Computed values

r²SCAN predicts that Al1 C1 Hf3 (No. 63) has a ΔH<sub>f</sub> of -0.68 eV atom⁻¹.
r2SCAN+rVV10 gives Ag1 Cl1 Hg1 (No. 31) an energy offset between the first and second valence bands of 1.36 eV.
r²SCAN predicts that Fr2EuP2O7 (C2/c) has an E above hull of 0.0 meV atom⁻¹, a theoretical density of 5.98 g/cm3 and a formation energy per atom including spin-orbit coupling of -2.650 eV atom⁻¹.
r²SCAN predicts that Al4 Sc1 W2 (No. 139) has a D(E<sub>F</sub>) of 0.41 per eV per atom.